Simulation summary

3C-silicon carbide | PET-OMat-S (machine-learned potential) | E − E(R3m): -4.35 meV per atom
As2BGa (P-4m2) | GGA-PBEsol | G_Hill: 67.26 GPa | VRH Young's modulus: 163.6 GPa | C11: 192.3 GPa | C12: 29.02 GPa | C13: 60.93 GPa
rutile niobium dioxide (P42/mnm), with the lattice vectors of HfO2 | GGA-PBE | DOS near EF (about ±0.2 eV): 0.850 states/eV per atom
Fe2Mn (Fmmm), -4.5% biaxial strain in (001), no Poisson relaxation | r²SCAN | DOS near EF (about ±0.2 eV): 0.837 states/eV per atom | mean Fermi speed: 3.691 10⁵ m/s | degree of spin polarisation around EF: 49.14 % | max. atomic spin moment ms: 2.229 μB
Co6TaW (P-6m2), ε_[0001] = -1%, uniaxial | MS2 | DOS near EF (about ±0.2 eV): 0.824 states/eV per atom
O6RuSr2Ti (P4/mmm), under 4.5 GPa | HSE | calculated bandgap energy: 0.00 eV
N3TaW2 (R32), ε_biax = +3% in the (0001) plane | r²SCAN | DOS near EF (about ±0.2 eV): 0.471 states/eV per atom | strain energy Es: 37.13 meV per atom | mean in-plane stress (negative in compression): 18.30 GPa
titanium disilicide (TiSi2) (Fm-3m) | GGA-PBE | lowest Γ-point phonon frequency excluding acoustic modes (imaginary reported as negative): 187.7 cm⁻¹
AsBiGe2Te5 (P3m1) | optB88-vdW | ΔEf: -0.12 eV per atom
Cr9Si2Y (I41/amd) | GGA-PBE | max. atomic spin moment ms: 0.000 μB
calcium copper oxychloride (Ca2CuO2Cl2) (I4/mmm), ε_biax = -1% in the (001) plane | PBEsol+D3 | DOS near EF (about ±0.2 eV): 0.110 states/eV per atom
Co3Cs2F12Ti (C2/m) | PBE+U | magnetization M: 0.17 μB per atom
Br4Cd3F2 (I4/mmm) | LDA (remark: doubtful) | lowest Γ-point phonon frequency excluding acoustic modes (imaginary reported as negative): -31.90 cm⁻¹
Au7Ta (Im-3m) | GGA-PBE | calculated bandgap energy: 0.00 eV
ordered Ta0.2Nb0.8N (P-6m2) | MACE-MPA-0 (machine-learned potential) | C44: 131.7 GPa | Poisson's ratio (Voigt–Reuss–Hill average): 0.312 | vL (polycrystal): 8.217 km/s | speed of sound (shear waves, polycrystal): 4.299 km/s | θD from elastic constants: 645.5 K
Ba2CuSe3 (P-6) | GGA-PBEsol | length of lattice vector a: 7.391 Å | lattice parameter c: 4.882 Å | crystallographic density Dx: 4.135 g cm⁻³ | average nearest-neighbor distance: 2.589 Å
HfZr5N6 (C2/m), +1% uniaxial strain along [010] | GGA-PBEsol | DOS near EF (about ±0.4 eV): 0.319 states/eV per atom | strain energy Es: 1.248 meV per atom | tension-positive uniaxial stress: 3.606 GPa
In8Te3Se3S2 (P3m1), +1.2% shear strain between [11-20] and [0001] | PBE+D3(BJ) | calculated minimum direct band gap: 0.159 eV
ordered W0.5Mo0.5O3, sheet | r²SCAN | calculated minimum direct band gap: 1.190 eV
ordered Ge0.5Si0.5O2 (Cmmm), ε_[100] = +1%, uniaxial | r²SCAN | length of lattice vector a: 6.108 Å | lattice constant b: 6.118 Å | lattice parameter c: 2.766 Å | crystallographic density Dx: 5.292 g cm⁻³ | average nearest-neighbor distance: 1.809 Å | distance from silicon to the closest atom in its first coordination shell: 1.790 Å
Hf2ZrTaSe8 (P2/m), -1% uniaxial strain along [010] | r²SCAN+D3(BJ) | mean atomic volume: 24.1 Å3/atom
CCrNTi (Pmmm), under +4.5% shear between [010] and [001] | LDA | DOS near EF (about ±0.4 eV): 0.373 states/eV per atom | max. atomic spin moment ms: 1.840 μB
C3HfTa2 (Cmcm) | LDA | mean atomic volume: 11.1 Å3/atom
Ag2NiSn (F-43m), ε_[001] = -1%, uniaxial | GGA-PBEsol | mean atomic volume: 16.0 Å3/atom